Within AK13, gold aluminum sulfide (AuAlS2) (R-3m) is found to have a conduction-band effective mass of 0.32 m_0.